Computed values

formula & symmetry & theory & result \\
\hline
orthorhombic Mn$_3$Fe$_2$NiAl$_6$ & Cmmm & PBEsol & ΔE$_f$ -0.37 eV atom⁻¹ \\
orthorhombic YRhIn$_2$ & Cmcm & HSE06 & bulk modulus K 95 GPa \\